Simulation summary

LaO(OH) in P21/m
functional: r2SCAN
D_calc: 5.31 g/cm3
energy relative to competing phases: -27 meV per atom
cohesion energy: 5.76 eV atom⁻¹
measured: density = 5360 kg/m³ (monoclinic)

Ca3LaAlAs4 in Pnnm
functional: r2SCAN
D_calc: 4.12 g/cm3
energy relative to competing phases: 55 meV per atom
cohesion energy: 4.15 eV atom⁻¹

beryllium molybdenum oxide BeMoO3 in P21/c, #14
functional: r2SCAN
D_calc: 5.50 g/cm3
energy relative to competing phases: 69 meV per atom
cohesion energy: 5.98 eV atom⁻¹

nickel gallium oxide Ni2Ga2O5 in I212121, #24
functional: r2SCAN+U
D_calc: 6.26 g/cm3
energy relative to competing phases: 21 meV per atom

BeMnO2 in P41212
functional: r2SCAN+U
D_calc: 4.07 g/cm3
energy relative to competing phases: 73 meV per atom

Cu2GeSb2S6 in Cc, no spin
functional: optB86b-vdW
D_calc: 4.07 g/cm3

zinc oxide Zn5O4 in I-4, #82
functional: r2SCAN
D_calc: 6.15 g/cm3
energy relative to competing phases: 70 meV per atom
cohesion energy: 3.47 eV atom⁻¹

FeNi2Sn3 in Cmmm
functional: r2SCAN
D_calc: 8.36 g/cm3
energy relative to competing phases: 97 meV per atom
DOS(EF): 0.46 per eV per atom